Simulation summary

Q: What does v2-sregTM give for In2SnS5 (P1)?
A: The hole mass (harmonic mean over directions) is 0.946 m_e.